Compound  Symmetry  Theory  CIELAB lightness L*  CIELAB red-green coordinate a*  b*  CIELAB chroma
TiAgAl2  P4/mmm  r2SCAN meta-GGA  74  -3  4  5
Ca6Ir2Ag  Immm  r2SCAN meta-GGA  77  4  3  5
YCuAg  P21/c  r2SCAN meta-GGA  81  0.00  11  11
Sc₈C₃O₃N  R3̄m, #166  r2SCAN meta-GGA  63  -1  -3  3
Ti₃TaFe₂  P4/mmm, #123  r2SCAN meta-GGA  78  1  1  1
CrSnO₄  I4̄m2, #119  r2SCAN+U  44  -12  -6  13
BaCrS2  P4/nmm  r2SCAN meta-GGA  49  -2  -4  5
Sr₂CuAsN  P2₁/m, #11  r2SCAN meta-GGA  62  3  1  3
Ba₂In₆Ge₃  P6̄2m, #189  r2SCAN meta-GGA  82  2  -3  3
HfRhP  Pnma  r2SCAN meta-GGA  78  1  4  4
Sc₂Rh₅In  Pbam, #55  r2SCAN meta-GGA  78  -2  -4  4
SrScAu  P4/nmm, #129  r2SCAN meta-GGA  74  4  2  4